Simulation summary

compound; system; method; remark; equilibrium trap charge state with the Fermi level at Ev of Al₀.₂₅Ga₀.₇₅N [e]; stable charge state for the Fermi level at the Al₀.₂₅Ga₀.₇₅N conduction band minimum [e]
near-interface V_N, Si₃N₄ on the polar faces of Al₀.₂₅Ga₀.₇₅N; interface 2, Al₀.₂₅Ga₀.₇₅N (0001̄) (N face)/amorphous Si₃N₄, d = 4.0 Å into the Si₃N₄, site bonded to 3 Si atoms; TASK; "one site in one model; shallow levels aren't counted; the defect moves or rebonds away from this site"; 3; -1
N dangling bond (backed by three Al) with O in place of the N near the interface of Al2O3 on Al0.25Ga0.75N(0001); distance from interface 2 1.3 Å, within Al₀.₂₅Ga₀.₇₅N, (0001̄) N-face in contact with Al₂O₃; HSE06; "one site in one model; shallow levels aren't counted"; 1; 0.00